Computed values

| compound | case | functional | remark | harmonic normal-mode frequency [cm-1] |
|---|---|---|---|---|
| clean Si(001)-2×1 | band of the wag of PH2 bonded to Si (one mode per cell) at the reacting site after the step PH3(g) → PH2* + H* (at the two atoms of one dimer (bare Si and bare Si)), 2.4 nm² cell | rev-vdW-DF2 | the product may have lower forms | 630 |
| β-Si3N4(0001) with 6.0 NH2 and 6.0 NH per nm² | band of the N-H stretch of weakly hydrogen-bonded NH bonded to two Si (one mode per cell) at the reacting site before the step N-H* + SiH3(NiPr2) → N-SiH3* + HNiPr2, 1.5 nm² cell | rev-vdW-DF2 | such values missed their lab check in r2SCAN+rVV10 | 3260 |